First-principles data

Q: What does transition-state theory on r²SCAN+rVV10 (no better than guessing on published processes) give for the initial uptake of HfCl4 after the inhibitor butylphosphonic acid (100 Pa; a layer with a one-molecule gap in each cell wherever it stays) on clean Cu(111) vs. amorphous SiO2 with 4.1 OH/nm² (precursor at 10 Pa) (remark: this method missed its lab check on sticking probabilities; first steps on ideal surfaces, not a film's selectivity; one patch of a glass that a learned potential made; the slab has a lower form; this approach missed its lab check on selectivity; uptake on Cu(111) is rough; uptake on SiO2 may be too high)?
A: The log10 of the uptake rate on Cu(111) over that on SiO2 (150 °C) is -9.8, the log10 of the uptake rate on Cu(111) over that on SiO2 (250 °C) is -8.8 and the log10 of the uptake rate on Cu(111) over that on SiO2 (350 °C) is -8.1.